DFT results

Calculations on a surface O atom (bonded to Si, and to Mo of the adsorbate; 0.4 Å below the adsorbate-free surface's top heavy atom) beside the adsorbed product of the step O-H* + Mo(NMe2)4 → O-Mo(NMe2)3* + HNMe2 on α-cristobalite SiO2(101) with 4.9 single silanols per nm² (coverage 0.61 per nm²) with r²SCAN on r²SCAN+rVV10 geometries (remark: the product may have lower forms) yield a ground-state Bader charge of O of -1.44 e and a Bader charge of O with the core hole (hole charge included) of -0.84 e.

Calculations on the Zr vacancy complexed with a Nb-for-Zr substitution in baddeleyite (ZrO2) (charge -3) with DFT-r2SCAN yield a Bader charge of one O atom 3.2 Å from the defect center of -1.30 e, a Bader charge of one O atom 3.3 Å from the defect center of -1.36 e, a Bader charge of one Zr atom 3.3 Å from the defect center of 2.64 e, a Bader charge of one O atom 3.5 Å from the defect center (lower value of the 2 types at that distance) of -1.35 e, a Bader charge of one O atom 3.5 Å from the defect center (higher value of the 2 types at that distance) of -1.27 e and a Bader charge of one Zr atom 3.6 Å from the defect center of 2.60 e.

With r²SCAN on r²SCAN+rVV10 geometries, we obtain for a surface O atom (bonded to 2 Hf, and to Al of the adsorbate; 0.2 Å below the adsorbate-free surface's top heavy atom) beside intact adsorbed AlCl3 on hydroxylated m-HfO2(001) slab with 7.6 bridge-bonded OH per nm² of surface (coverage 0.95 per nm²) (remark: at best metastable, as a reacted form is lower) a ground-state Bader charge of O of -1.44 e and a Bader charge of O with the core hole (hole charge included) of -0.85 e.

With r²SCAN on r²SCAN+rVV10 geometries, we obtain for a surface O atom (bonded to 2 Al, and to B of the adsorbate; 0.1 Å below the adsorbate-free surface's top heavy atom; one of 3 alike) beside the adsorbed product of the step O-H* + (O)2BCl* → (O)3B* + HCl (earlier: BCl3 binds at O-H and loses Cl as HCl, then the grafted group loses Cl as HCl to another O-H) on hydroxylated α-Al2O3 (0001) facet with bridge-bonded OH at a surface concentration of 15.3/nm² (coverage 0.73 per nm²) (remark: the product may have lower forms) a ground-state Bader charge of O of -1.64 e, a Bader charge of O with the core hole (hole charge included) of -0.93 e and a full span of initial-state O 1s XPS shifts within the set of like atoms (highest − lowest) of 0.12 eV.

Calculations on In on Ga's site next to Sn on Ga's site in beta-Ga2O3 [C2/m] (charge +1, on the Ga site with 6 O at 1.94 to 2.07 Å) with DFT-r2SCAN yield an O Bader charge averaged over 2 atoms located 1.4 Å from the center of the defect of -1.31 e, an O Bader charge averaged over 2 atoms located 2.5 Å from the center of the defect of -1.29 e, an O Bader charge averaged over 2 atoms located 2.6 Å from the center of the defect of -1.31 e, a Bader charge of one Ga atom 2.7 Å from the defect center of 2.00 e, a Bader charge of one Ga atom 2.8 Å from the defect center of 2.00 e and an O Bader charge averaged over 3 atoms located 3.3 Å from the center of the defect of -1.30 e.

With r²SCAN on r²SCAN+rVV10 geometries, we obtain for a surface O atom (bonded to 4 La; 0.8 Å below the adsorbate-free surface's top heavy atom; one of 2 alike) beside reacted NF3 (split into NO (with O from the slab, on La and O) and 3 × F (on La)) on bare h-La2O3(0001) (coverage 0.83 per nm²) (remark: other products may be lower) a ground-state Bader charge of O of -1.36 e and a full span of initial-state O 1s XPS shifts within the set of like atoms (highest − lowest) of 0.06 eV.

With DFT-r2SCAN, we obtain for an Y-for-Zr substitution complexed with a C-for-O substitution in hafnium zirconium oxide (HfZrO4) [Pc] (polar orthorhombic phase, Hf and Zr in alternate (001) planes, charge +1, on the O site with 2 Zr at 2.04 to 2.16 Å and 1 Hf at 2.13 Å) a Bader charge of one O atom 2.3 Å from the defect center of -1.21 e, a Bader charge of one O atom 2.4 Å from the defect center of -1.33 e, a Bader charge of one O atom 2.5 Å from the defect center of -1.32 e, a Bader charge of one O atom 2.6 Å from the defect center of -1.21 e, a Bader charge of one Hf atom 2.7 Å from the defect center of 2.44 e and a Bader charge of one O atom 2.7 Å from the defect center of -1.33 e.

With r²SCAN on r²SCAN+rVV10 geometries, we obtain for a surface O atom (bonded to H and Zn, and to Sn of the adsorbate; 0.7 Å above the adsorbate-free surface's top heavy atom) beside the adsorbed product of the step O-H* + Sn(OMe)4 → O-Sn(OMe)3* + MeOH on hydroxylated wurtzite ZnO(0001) surface with 5.6 OH per nm² in bridge sites (coverage 0.92 per nm²) (remark: the slab has an unscreened polarization field; the product may have lower forms) a ground-state Bader charge of O of -1.28 e and a Bader charge of O with the core hole (hole charge included) of -0.82 e.

With r²SCAN on r²SCAN+rVV10 geometries, we obtain for a surface O atom (bonded to 2 In, and to Si of the adsorbate; 0.2 Å above the adsorbate-free surface's top heavy atom) beside reacted SiCl4 (split into Cl3Si (on O) and Cl (on In)) on clean (111) facet of bixbyite-structured In2O3 (coverage 0.56 per nm²) (remark: other products may be lower) a ground-state Bader charge of O of -1.50 e and a Bader charge of O with the core hole (hole charge included) of -0.90 e.

Calculations on a Tc-for-Mg substitution in periclase (MgO) (charge -1) with DFT-r2SCAN yield an O Bader charge averaged over 6 atoms located 2.2 Å from the center of the defect of -1.60 e, a Mg Bader charge averaged over 9 atoms located 2.9 Å from the center of the defect of 1.67 e and a Mg Bader charge averaged over 6 atoms located 4.2 Å from the center of the defect of 1.66 e.

Calculations on GeO2 [P42/mnm] (rutile-type structure) with DFT-r2SCAN yield a QTAIM atomic charge of O surrounded by 3 Ge of -1.29 e and a QTAIM atomic charge of Ge surrounded by 6 O of 2.58 e.

Calculations on an O atom (bonded to 2 Si of the surface; one of 2 alike) of reacted RuO4 (split into ClO2Ru (with Cl from the slab, on Si) and 2 × O (on Si)) on Cl/Si(111) (1 ML, one Cl on each top Si) (coverage 0.87 per nm²) with r²SCAN on r²SCAN+rVV10 geometries (remark: other products may be lower) yield a ground-state Bader charge of O of -1.61 e, a Bader charge of O with the core hole (hole charge included) of -0.95 e, a gain in QTAIM electron population of the adsorbate due to the core hole (exaggerates the charge transfer) of 0.32 and a full span of initial-state O 1s XPS shifts within the set of like atoms (highest − lowest) of 0.20 eV.

With DFT-r2SCAN, we obtain for a Cr-for-Ti substitution in tetragonal TiSrO3 (charge +2, atom: O with 1 Cr at 1.71 Å, 1 Ti at 2.21 Å and 4 Sr at 2.78 to 2.84 Å, 1.7 Å from the defect) (remark: metastable, as the same atoms form a lower defect) a ground-state Bader charge of O of -1.03 e and a defect-induced change in the Bader charge on oxygen of 0.28 e.

With r²SCAN on r²SCAN+rVV10 geometries, we obtain for a surface O atom (bonded to H and Si, and to Ga of the adsorbate; donating an H bond to N; 0.9 Å below the adsorbate-free surface's top heavy atom) beside intact adsorbed GaMe3 on a-Si2N2O terminated by NH2 (1.7 nm⁻²), OH (3.4 nm⁻²) and NH (3.4 nm⁻²) (coverage 0.85 per nm²) (remark: one small patch, and a learned potential made the glass; the surface is metastable, as it has a lower form) a ground-state Bader charge of O of -1.47 e and a Bader charge of O with the core hole (hole charge included) of -0.92 e.